Computed values

r²SCAN+rVV10 run on Si4O5N2 glass, reaction Si-N + H2O → Si-OH + H-N of one molecule with one Si-N bond, at one 1.73 Å bond picked as typical, with the attacked Si bonded to 2 O and 2 N, and the leaving N to 3 Si at angles of 107° and 129° to the bond, with the molecule beside it, before it reacts (remark: a learned potential made the glass; other bonds change too) finished: distance between the attacked Si and the leaving N = 1.73 angstrom, interatomic distance from the attacked Si center to the O of the reacting molecule = 3.71 angstrom, separation of the migrating hydrogen from the molecule-derived oxygen = 0.98 angstrom, distance between the leaving N and the transferred H = 4.37 angstrom
r²SCAN+rVV10 run on amorphous SiBCN with 8% H (modelled as Si28B24N54C8H10), reaction Si-N + HF → Si-F + H-N of one molecule with one Si-N bond, at one 1.8 Å bond picked for a low transition state, with the attacked Si bonded to 3 N and 1 C, and the leaving N to 3 Si at angles of 100° and 107° to the bond, with the molecule beside it, before it reacts (remark: the glass is a bond-switching model) finished: distance between the attacked Si and the leaving N = 1.83 angstrom, interatomic distance from the attacked Si center to the F of the reacting molecule = 3.55 angstrom, separation of the migrating hydrogen from the molecule-derived fluorine = 1.01 angstrom, distance between the leaving N and the transferred H = 1.53 angstrom
r²SCAN+rVV10 run on hydrogenated amorphous silicon carbon nitride (SiCN:H) with 39 at.% H (model composition Si36N22C28H54), reaction Si-N + HCl → Si-Cl + H-N of one molecule with one Si-N bond, at one 1.79 Å bond picked for a low product and as typical, with the attacked Si bonded to 4 N, and the leaving N to 3 Si at angles of 112° and 127° to the bond, in the product (remark: the glass is a bond-switching model) finished: distance between the attacked Si and the leaving N = 3.32 angstrom, interatomic distance from the attacked Si center to the Cl of the reacting molecule = 2.10 angstrom, separation of the migrating hydrogen from the molecule-derived chlorine = 4.36 angstrom, distance between the leaving N and the transferred H = 1.01 angstrom
r²SCAN+rVV10 run on amorphous SiOCN with 11 at.% H (Si40O40N18C10H14 model), reaction Si-N + HF → Si-F + H-N of one molecule with one Si-N bond, at one 1.72 Å bond picked as typical, with the attacked Si bonded to 2 O and 2 N, and the leaving N to 3 Si at angles of 118° and 118° to the bond, at the transition state (remark: the glass is a bond-switching model; other bonds change too; the highest of 2 saddles; the attacked bond doesn't fully break) finished: distance between the attacked Si and the leaving N = 1.84 angstrom, interatomic distance from the attacked Si center to the F of the reacting molecule = 1.94 angstrom, separation of the migrating hydrogen from the molecule-derived fluorine = 2.07 angstrom, distance between the leaving N and the transferred H = 1.04 angstrom
r²SCAN+rVV10 run on amorphous hydrogenated silicon-rich nitride (SiN:H) with 13 atomic percent hydrogen (simulation cell Si52N56H16), reaction Si-N + H2O → Si-OH + H-N of one molecule with one Si-N bond, at one 1.71 Å bond picked as typical, with the attacked Si bonded to 4 N, and the leaving N to 3 Si at angles of 105° and 117° to the bond, with the molecule beside it, before it reacts (remark: the glass is a bond-switching model) finished: distance between the attacked Si and the leaving N = 1.71 angstrom, interatomic distance from the attacked Si center to the O of the reacting molecule = 3.89 angstrom, separation of the migrating hydrogen from the molecule-derived oxygen = 0.97 angstrom, distance between the leaving N and the transferred H = 4.05 angstrom
r²SCAN+rVV10 run on Si44N62H26 supercell representing amorphous SiN:H with 20 at% H, reaction Si-N + NH3 → Si-NH2 + H-N of one molecule with one Si-N bond, at one 1.79 Å bond picked for a low transition state and for a low product, with the attacked Si bonded to 1 H and 3 N, and the leaving N to 1 H and 2 Si at angles of 109° and 136° to the bond, in the product (remark: the glass is a bond-switching model) finished: distance between the attacked Si and the leaving N = 2.62 angstrom, interatomic distance from the attacked Si center to the N of the reacting molecule = 1.71 angstrom, separation of the migrating hydrogen from the molecule-derived nitrogen = 2.74 angstrom, distance between the leaving N and the transferred H = 1.02 angstrom
r²SCAN+rVV10 run on Si3N4 glass, reaction Si-N + HF → Si-F + H-N of one molecule with one Si-N bond, at one 1.66 Å bond picked for a low product, with the attacked Si bonded to 4 N, and the leaving N to 2 Si at an angle of 113° to the bond, in the product (remark: a learned potential made the glass; the molecule splits at another bond first; the attacked bond doesn't fully break) finished: distance between the attacked Si and the leaving N = 1.87 angstrom, interatomic distance from the attacked Si center to the F of the reacting molecule = 1.70 angstrom, separation of the migrating hydrogen from the molecule-derived fluorine = 3.93 angstrom, distance between the leaving N and the transferred H = 1.01 angstrom
r²SCAN+rVV10 run on Hf2Si2O5N2 glass, reaction Si-N + H2O → Si-OH + H-N of one molecule with one Si-N bond, at one 1.78 Å bond picked for a low transition state and for a low product, with the attacked Si bonded to 3 O and 1 N, and the leaving N to 3 Si at angles of 116° and 120° to the bond, at the transition state (remark: a learned potential made the glass) finished: distance between the attacked Si and the leaving N = 2.35 angstrom, interatomic distance from the attacked Si center to the O of the reacting molecule = 1.72 angstrom, separation of the migrating hydrogen from the molecule-derived oxygen = 0.99 angstrom, distance between the leaving N and the transferred H = 1.80 angstrom
r²SCAN+rVV10 run on amorphous Si2N2O, reaction Si-N + NH3 → Si-NH2 + H-N of one molecule with one Si-N bond, at one 1.69 Å bond picked as typical, with the attacked Si bonded to 1 O and 3 N, and the leaving N to 3 Si at angles of 90° and 156° to the bond, at the transition state (remark: a learned potential made the glass; the attacked bond doesn't fully break; a higher saddle may lie on the way) finished: distance between the attacked Si and the leaving N = 1.89 angstrom, interatomic distance from the attacked Si center to the N of the reacting molecule = 1.84 angstrom, separation of the migrating hydrogen from the molecule-derived nitrogen = 1.50 angstrom, distance between the leaving N and the transferred H = 1.11 angstrom
r²SCAN+rVV10 run on hydrogenated amorphous silicon carbon nitride (SiCN:H) with 21 at.% H (model composition Si46N32C26H28), reaction Si-N + NH3 → Si-NH2 + H-N of one molecule with one Si-N bond, at one 1.84 Å bond picked for a low transition state, with the attacked Si bonded to 1 N and 3 C, and the leaving N to 3 Si at angles of 84° and 132° to the bond, with the molecule beside it, before it reacts (remark: the glass is a bond-switching model) finished: distance between the attacked Si and the leaving N = 1.91 angstrom, interatomic distance from the attacked Si center to the N of the reacting molecule = 2.00 angstrom, separation of the migrating hydrogen from the molecule-derived nitrogen = 1.02 angstrom, distance between the leaving N and the transferred H = 2.25 angstrom